With r2SCAN, we obtain for hexagonal PdNb₃S₆ (space group P6₃22) a field gradient Vzz (S) of 5.82 ×10²¹ V/m², a field gradient's asymmetry (S) of 0.45, a quadrupole coupling size (S) of 9.77 MHz and a highest NQR line (S) of 5.05 MHz. Calculations on tetragonal LaAgTa₂O₇ (space group I4̄m2) with r2SCAN yield a field gradient Vzz (Ag) of 1.60 ×10²¹ V/m², a field gradient's asymmetry (Ag) of 0.00, a field gradient Vzz (La) of 3.16 ×10²¹ V/m², a field gradient's asymmetry (La) of 0.00, a quadrupole coupling size (La) of 15.7 MHz and a highest NQR line (La) of 3.37 MHz.